When the etch step Cl2(g) → Cl (on the site's neighbour Si) + Cl (on the site's own Si), with the surface's Si-Si parted (the first reaction of Cl2 near the Si-Si back bond of (*O)(*Si)(*SiCl)SiCl; O inserted in one of its back bonds) on silicon (100) surface in the 2×1 reconstruction with one chlorine atom at each end of every dimer (1.18 nm² surface cell) is calculated with r2SCAN+rVV10 (remark: so low a frequency is only rough), the ν_imag(TS) (lower bound) is 100 1/cm.